DFT results

β-Si3N4 in P6_3/m, Ta interstitial, charge +3, spin 1, about S6 symmetry by PBEsol on HSE06 geometries -> total spin-up minus spin-down population of the N atoms 0.34 electrons, total spin-up minus spin-down population of the Si atoms 0.18 electrons, total spin-up minus spin-down population of the Ta atoms 1.48 electrons
sinoite (Si2N2O), vacancy–O complex (V_{Si}–O_{N}), charge 0, spin 1/2, about C1 symmetry by HSE06 -> total spin-up minus spin-down population of the N atoms 0.90 electrons, total spin-up minus spin-down population of the O atoms 0.06 electrons, total spin-up minus spin-down population of the Si atoms 0.04 electrons
wurtzite ZnO in P6_3mc, N interstitial, charge +1, spin 1, about Cs symmetry by r2SCAN on HSE06 geometries -> total spin-up minus spin-down population of the N atoms 1.12 electrons, total spin-up minus spin-down population of the O atoms 0.72 electrons, total spin-up minus spin-down population of the Zn atoms 0.16 electrons
monoclinic ZrO2 in P2_1/c, N interstitial, charge -2, spin 1/2, about C1 symmetry by PBEsol on HSE06 geometries (remark: this charge is never the stable one) -> total spin-up minus spin-down population of the N atoms 0.66 electrons, total spin-up minus spin-down population of the O atoms 0.33 electrons, total spin-up minus spin-down population of the Zr atoms 0.01 electrons
rutile SnO2 in P42/mnm, N on O's site, charge +3, spin 1, about C1 symmetry by DD-PBE0 on HSE06 geometries (remark: this charge is never the stable one) -> total spin-up minus spin-down population of the N atoms 1.25 electrons, total spin-up minus spin-down population of the O atoms 0.70 electrons, total spin-up minus spin-down population of the Sn atoms 0.05 electrons
α-quartz SiO2 in P3221, N on O's site next to P on Si's site, charge +1, spin 1/2, about C1 symmetry by PBEsol on HSE06 geometries -> total spin-up minus spin-down population of the N atoms 0.74 electrons, total spin-up minus spin-down population of the O atoms 0.25 electrons, total spin-up minus spin-down population of the P atoms 0.01 electrons, total spin-up minus spin-down population of the Si atoms 0.00 electrons
cubic Y2O3 in Ia-3, N on O's site, charge +2, spin 1/2, about C1 symmetry by DD-PBE0 on HSE06 geometries -> total spin-up minus spin-down population of the N atoms 0.71 electrons, total spin-up minus spin-down population of the O atoms 0.26 electrons, total spin-up minus spin-down population of the Y atoms 0.04 electrons